Simulation summary

Al1 C2 Nb3 (#194) was studied in DFT-PBE, where its electronic DOS in a window of about ±0.4 eV centered on the Fermi energy equals 0.302 states/eV per atom.